DFT results

formula	space group	case	theory	remark	result	measured
AgIn2Sn2	I4/mmm, no. 139	+2% uniaxial strain along [110]	PBE+D3(BJ)	-	density of states within about 0.2 eV of the Fermi level 0.431 states/eV per atom	-
InGaS2	I222	-	DFT-PBE	doubtful: the gap is so narrow that the bands may be inverted	mean electron effective mass 0.41 m_e	-
SnPtS2Se2	-	nanosheet, +1% uniaxial strain in its plane, at right angles to a shortest lattice vector	DFT-PBEsol	-	calculated smallest direct gap 1.343 eV	-
Hg8S5Se3	P3m1, no. 156	-	Stillinger-Weber (force field)	-	lowest optical phonon at the zone centre (negative if imaginary) 18.67 cm⁻¹	-
Cs2RbCoF6	P-1, no. 2	-	DFT (r2SCAN)	-	largest spin moment on one atom 3.240 μB	-
TiSi2O6	C222, no. 21	-	SevenNet-l3i5 (machine-learned potential)	-	volume 16.0 Å³/atom	-
Sr2RuSnO6	P4/mbm, no. 127	-	DFT-PBE	-	density of states within about 0.4 eV of the Fermi level 0.276 states/eV per atom; spin polarisation near the Fermi level -47.08 %; largest spin moment on one atom 1.334 μB	-
Ga5P4As	R3m, no. 160	-	DFT-PBE	-	lattice constant a 3.926 Å; lattice constant c 48.08 Å; density 4.249 g/cm³; mean distance to the nearest neighbour 2.391 Å; shortest distance from P to its first shell of neighbours 2.380 Å; longest distance from P to its first shell of neighbours 2.397 Å	-
Si5P6O25	R-3, no. 148	-	DFT-PBE	-	lattice constant a 7.981 Å; lattice constant c 24.38 Å; density 2.691 g/cm³; mean distance to the nearest neighbour 1.565 Å; shortest distance from Si to its first shell of neighbours 1.607 Å; longest distance from Si to its first shell of neighbours 1.804 Å	-
WPtSi	Pnma, no. 62	on the lattice of TiPtSi	DFT-PBEsol	-	density of states within about 0.4 eV of the Fermi level 0.580 states/eV per atom	-
Mn4Al6WO16	I-4, no. 82	-	DFT (r2SCAN)	-	net magnetic moment 0.00 μB/atom	-
CsCl-type HgTe	-	-	DFT-PBE	-	density 9.874 g/cm³; mean distance to the nearest neighbour 3.297 Å; lattice constant a 3.807 Å; mean distance from the Hg site to its 8 nearest neighbours 3.297 Å	HgTe (F-43m): density = 8.17 g/cm³
B2NP	Cmm2, no. 35	-	GFN1-xTB (tight binding)	without LO-TO splitting	highest zone-center phonon frequency 1184 cm-1	-
Hg3As2	Pn-3m, no. 224	-	DFT-PBEsol	-	calculated band gap 0.00 eV	-
In3GaTe2Se2	P3m1	-	PBE+D3(BJ)	-	lattice constant a 4.130 Å; lattice constant c 16.75 Å; density 5.553 g/cm³; mean distance to the nearest neighbour 2.686 Å; shortest distance from Ga to its first shell of neighbours 2.617 Å; longest distance from Ga to its first shell of neighbours 2.695 Å	-
LaLuO3	P-3m1, no. 164	-	DFT-PBE	-	hole mass (harmonic mean over directions) 5.949 m_e	-